MnCuO2 [C2/m, #12] / r2SCAN+U / 44 component of the elastic stiffness tensor in Voigt notation: 29.7 GPa / 55 component of the elastic stiffness tensor in Voigt notation: 19.1 GPa / 66 component of the elastic stiffness tensor in Voigt notation: 44.7 GPa / 15 component of the elastic stiffness tensor in Voigt notation: 1.0 GPa / 25 component of the elastic stiffness tensor in Voigt notation: 0.1 GPa / 35 component of the elastic stiffness tensor in Voigt notation: 3.3 GPa
CuCo2La2 [Immm, #71] / r2SCAN / 11 component of the elastic stiffness tensor in Voigt notation: 118 GPa / 12 component of the elastic stiffness tensor in Voigt notation: 44.7 GPa / 13 component of the elastic stiffness tensor in Voigt notation: 60.2 GPa / 22 component of the elastic stiffness tensor in Voigt notation: 143 GPa / 23 component of the elastic stiffness tensor in Voigt notation: 44.1 GPa / 33 component of the elastic stiffness tensor in Voigt notation: 86.4 GPa